one Pd adatom on Si(111):H (one H on each surface Si); transition-state theory on HSE06//r2SCAN+rVV10 with r2SCAN+rVV10's prefactor (remark: the same calculation in r2SCAN+rVV10 missed its lab check on barriers; the adatom is metastable, as it's lower once it enters or rearranges the surface; it lies within the top layers, so is no ordinary adatom; the saddle lies beneath the surface); k$_{hop}$ per path along the easiest direction (T = 25 °C) 3.3e+08 s⁻¹; k$_{hop}$ per path along the easiest direction (T = 100 °C) 2e+09 s⁻¹; k$_{hop}$ per path along the easiest direction (T = 250 °C) 1.5e+10 s⁻¹; k$_{hop}$ per path along the easiest direction (T = 400 °C) 4.7e+10 s⁻¹